Calculated properties

| crystal | system | method | remark | transition-state energy relative to the isolated neutral passivated site and gas-phase H<sub>2</sub>O [eV] |
|---|---|---|---|---|
| a Si dangling bond (backed by two Si and one Ge) near the interface of HfO2/SiO2 on Si0.75Ge0.25(001) strained to Si | 0.4 Å into the Si0.75Ge0.25 from interface 1, the upper (001) face of Si0.75Ge0.25 against SiO2, total charge 0, reaction: Si-H + H2O → Si-OH + H2 | r²SCAN | one path at one site in one model; more than one step, with one saddle converged; not checked against measurements | 1.31 |